First-principles data

Ga4AlP5 (R3m) / GFN1-xTB (tight binding) / volume 22 Å³/atom
Mn3GaN (Pm-3m) / SevenNet-l3i5 (machine-learned potential) / energy of formation -0.4 eV/atom
Sn2GeSi3N8 (Pm) / DFT (PBE) / volume 13 Å³/atom
Zr2VWSe8, nanosheet, in-plane εxx = εyy = +1.2% / DFT (PBE) (remark: not the ground state) / work function 5.2 eV
tetragonal PbTiO3 (P4mm), ε_[100] = -1.5%, uniaxial / GW (G0W0@PBEsol) / theoretical smallest direct gap 4.452 eV
Sn2PtSe6 (P-3m1), constrained to the Sn2PtS6 lattice / PBE+D3(BJ) / theoretical band gap 0.0 eV
Rb3NbO8 (I-42m) / DFT (PBE) / volume 18 Å³/atom
Bi2FeAlO6 (R3), +3.38% shear, axes [0001] and [11-20] / DFT (PBE) / net moment 0.5 μB/atom
SnSiGe2 (R3m) / hybrid DFT (HSE06) / theoretical band gap 0.0 eV
NaLaTi2O6 (I-42m), +2.4% biaxial strain in the (100) plane, other dimensions held / SevenNet-l3i5+D3(BJ) (machine-learned potential) / energy relative to the unstrained cell 16.45 meV/atom / mean in-plane stress, positive in tension 8.996 GPa
Ti2TaCu3 (P3m1), at a pressure of 15 GPa / DFT (PBEsol) / lattice constant a 2.635 Å / lattice constant c 13.06 Å / density 9.885 g/cm³ / mean distance to the nearest neighbour 2.573 Å
BaSrHfSnO6 (F-43m) / DFT (PBEsol) / theoretical band gap 3.6 eV
BaSb2 (P21/m) / DFT (PBE) (remark: doubtful) / density of states within about 0.2 eV of the Fermi level 0.123 states/eV per atom
TiIrSi2 (Pmn21) / DFT (r2SCAN) / density of states within about 0.2 eV of the Fermi level 0.481 states/eV per atom
TiMoCN (P3m1), [0001] axis strained by +1%, remaining dimensions unchanged / DFT (PBE) / density of states within about 0.2 eV of the Fermi level 0.904 states/eV per atom / mean Fermi velocity 2.552 10⁵ m/s / energy relative to the unstrained cell 1.763 meV/atom / uniaxial stress, positive in tension 5.397 GPa
Pb2NbTiO6 (P4/mmm), (110)-plane biaxial strain: +3.6%, cell clamped out of plane / DFT (PBE) / theoretical band gap 0.0 eV
ZrTiTaN3 (P3m1) / DFT (PBE) / density of states within about 0.4 eV of the Fermi level 0.398 states/eV per atom
PdIr3GeSi (Pmma), at a pressure of 9 GPa / DFT (PBE) / lattice constant a 5.429 Å / lattice constant b 3.878 Å / lattice constant c 8.010 Å / density 15.44 g/cm³ / mean distance to the nearest neighbour 2.477 Å / shortest distance from Ge to its first shell of neighbours 2.449 Å
TiFe3O6 (R3) / PW91 (remark: doubtful: it includes the strain energy of another functional's geometry) / energy of formation -1.7 eV/atom
Ti6CoCu (P-6m2) / DFT (PBE) / energy of formation 0.0 eV/atom
SnSe, nanosheet, in-plane εxx = εyy = +1% / HSE03 (remark: doubtful: the k-points may have missed a band edge, or a crossing of bands) / ionization energy 4.5 eV
Si2CGe (Pmm2) / DFT (PBE) / lowest optical phonon at the zone centre (negative if imaginary) 157.5 cm⁻¹
Cd4SSeTe2 (Pm), at 1 GPa / HSE06@PBE / theoretical smallest direct gap 1.066 eV
MnFe2Co9 (P4/mmm) / DFT (PBEsol) / density of states within about 0.4 eV of the Fermi level 1.341 states/eV per atom / spin polarisation near the Fermi level -30.01 % / largest spin moment on one atom 2.602 μB
CdSnSiGeO7 (P1) / mBJ / theoretical band gap 4.3 eV
HfSnS2Se2 (P2/m), biaxially strained by -0.5% in the (100) plane / RPBE (remark: doubtful: it includes the strain energy of another functional's geometry) / energy relative to the unstrained cell 3.328 meV/atom
ZrSiC2 (P63mc), -2.25% uniaxial strain along [0001] / DFT (r2SCAN) / hole mass (harmonic mean over directions) 0.801 m_e / energy relative to the unstrained cell 6.777 meV/atom / uniaxial stress, positive in tension -7.187 GPa
AuTaO4 (P2/c) / SevenNet-0 (machine-learned potential) / energy of formation -1.6 eV/atom
Sn5C4Ge (R3m) / PET-OMAD-S (machine-learned potential) (remark: doubtful: it relaxed to a cell whose proportions differ from the given one's by over 8%) / energy of formation 0.7 eV/atom
CdZnTe2 (P-4m2) / r2SCAN+SOC (remark: doubtful: it includes the strain energy of another functional's geometry) / energy of formation -0.5 eV/atom
Nb4VCr2N7 (C2/m) / DFT (PBEsol) (remark: doubtful) / lattice constant a 9.525 Å / lattice constant b 4.259 Å / lattice constant c 6.784 Å / density 7.618 g/cm³ / mean distance to the nearest neighbour 2.077 Å / β of the conventional cell 98.32 °
CeZr (R-3m), +1.5% biaxial strain in the (0001) plane, other dimensions held / revTPSS / density of states within about 0.2 eV of the Fermi level 2.292 states/eV per atom / mean Fermi velocity 2.738 10⁵ m/s